- monoclinic ordered Ge0.75Si0.25O2 (C2/m, #12), uniaxially strained by -1.6% along [100]: rigid-ion Morse (force field) energy relative to the unstrained structure 2.563 meV atom⁻¹, applied uniaxial stress (σ > 0 for tension) -5.646 GPa
- orthorhombic TaNbAsP (Imm2, #44), +1% biaxial (100) strain at constant perpendicular cell length: SevenNet-0 (machine-learned potential) energy relative to the unstrained structure 4.396 meV atom⁻¹, mean in-plane stress σ∥ (positive = tensile) 3.981 GPa
- trigonal Al2NP (P3m1, #156), ε_biax = +1% in the (0001) plane: SevenNet-l3i5 (machine-learned potential) energy relative to the unstrained structure 1.769 meV atom⁻¹, mean in-plane stress σ∥ (positive = tensile) 1.896 GPa
- Ta3NbS7Se (P3m1), +3% biaxial strain in the (0001) plane, other dimensions held: PBE+D3(BJ) energy relative to the unstrained structure 25.22 meV atom⁻¹, mean in-plane stress σ∥ (positive = tensile) 6.868 GPa
- Ge2InGaTe5 (P3m1), -1% biaxial strain in the (0001) plane: rev-vdW-DF2 energy relative to the unstrained structure 1.337 meV atom⁻¹, mean in-plane stress σ∥ (positive = tensile) -0.776 GPa
- trigonal HfZrS2Se2 (P-3m1, #164), uniaxially strained by +1% along [1-100]: MACE-MPA-0+D3(BJ) (machine-learned potential) energy relative to the unstrained structure 0.865 meV atom⁻¹, applied uniaxial stress (σ > 0 for tension) 1.171 GPa
- monoclinic ordered Ge1.5Si1.5N4 (C2, #5), ε_biax = +1.2% in the (010) plane: PET-OMat-S (machine-learned potential) energy relative to the unstrained structure 3.126 meV atom⁻¹, mean in-plane stress σ∥ (positive = tensile) 3.873 GPa
- orthorhombic WMo3S6Te2 (Imm2, #44), ε_biax = -1.5% in the (010) plane: PET-OMAD-S+D3(BJ) (machine-learned potential) energy relative to the unstrained structure 5.988 meV atom⁻¹, mean in-plane stress σ∥ (positive = tensile) -3.714 GPa
- ZnSO4 (Pnma), -1% biaxial strain in the (100) plane: GGA-PBE energy relative to the unstrained structure 1.041 meV atom⁻¹, mean in-plane stress σ∥ (positive = tensile) -1.016 GPa
- Sb2S3, two-dimensional structure, in-plane uniaxial ε = +2%, ⊥ shortest lattice translation, other dimensions kept constant: GGA-PBEsol energy relative to the unstrained structure 0.232 meV atom⁻¹, uniaxial stress as force per unit width (positive for tension) 0.260 N/m
- tetragonal BaPbAl4Te8 (P422, #89), ε_biax = -3% in the (001) plane: GGA-PBE energy relative to the unstrained structure 9.522 meV atom⁻¹, mean in-plane stress σ∥ (positive = tensile) -1.552 GPa
- triclinic SiO2 (P1, #1), ε_biax = +1% in the (001) plane: GGA-PBEsol energy relative to the unstrained structure 0.768 meV atom⁻¹, mean in-plane stress σ∥ (positive = tensile) 0.857 GPa
- tetragonal ordered Sc0.5Ga0.5N (P4/mmm, #123), uniaxially strained by -2.4% along [100]: GGA-PBEsol energy relative to the unstrained structure 7.667 meV atom⁻¹, applied uniaxial stress (σ > 0 for tension) -9.789 GPa
- monoclinic ordered W0.5Mo0.5O3 (P2_1, #4), ε_biax = +2.4% in the (001) plane: WC energy relative to the unstrained structure 4.094 meV atom⁻¹, mean in-plane stress σ∥ (positive = tensile) 2.545 GPa
- rhombohedral ordered Ga1.5Al0.5O3 (R3, #146), uniaxially strained by +2.4% along [1-100]: MACE-MPA-0+D3(BJ) (machine-learned potential) energy relative to the unstrained structure 4.818 meV atom⁻¹, applied uniaxial stress (σ > 0 for tension) 6.654 GPa
- D022 VPd3, ε_biax = +2.4% in the (001) plane: PET-OMat-S (machine-learned potential) energy relative to the unstrained structure 10.17 meV atom⁻¹, mean in-plane stress σ∥ (positive = tensile) 4.326 GPa
- Ca3SiO (Imma), -1% biaxial strain in the (001) plane: PET-OMAD-S (machine-learned potential) energy relative to the unstrained structure 1.815 meV atom⁻¹, mean in-plane stress σ∥ (positive = tensile) -1.465 GPa
- rhombohedral Al2CS (R3m, #160), ε_biax = -1% in the (0001) plane: MACE-MPA-0+D3(BJ) (machine-learned potential) energy relative to the unstrained structure 3.036 meV atom⁻¹, mean in-plane stress σ∥ (positive = tensile) -3.289 GPa
- Al5InN6 (P31m), +3% biaxial strain in the (0001) plane, other dimensions held: PET-OMAD-S (machine-learned potential) energy relative to the unstrained structure 27.19 meV atom⁻¹, mean in-plane stress σ∥ (positive = tensile) 12.10 GPa
- rhombohedral ordered In0.5Al0.5P (R3m, #160), ε_biax = +2% in the (0001) plane: GFN1-xTB (tight binding) energy relative to the unstrained structure 7.345 meV atom⁻¹, mean in-plane stress σ∥ (positive = tensile) 2.406 GPa
- cubic MnCr2O4 (F-43m, #216), ε_biax = +2% in the (001) plane: SevenNet-0 (machine-learned potential) energy relative to the unstrained structure 2.714 meV atom⁻¹, mean in-plane stress σ∥ (positive = tensile) 1.895 GPa
- InScO3 (C2/m), +2% biaxial strain in the (010) plane: GGA-PBE (remark: doubtful) energy relative to the unstrained structure 8.254 meV atom⁻¹, directional harmonic mean hole mass ⟨1/mh*⟩⁻¹ 2.829 m₀
- trigonal CuGaSSe (P3m1, #156), +1% biaxial (11-20) strain at constant perpendicular cell length: PET-OMat-S (machine-learned potential) energy relative to the unstrained structure 1.776 meV atom⁻¹, mean in-plane stress σ∥ (positive = tensile) 1.307 GPa
- orthorhombic ordered Ge0.625Si0.375 (Pmm2, #25), uniaxially strained by +0.75% along [100]: GGA-PBEsol energy relative to the unstrained structure 0.518 meV atom⁻¹, applied uniaxial stress (σ > 0 for tension) 1.028 GPa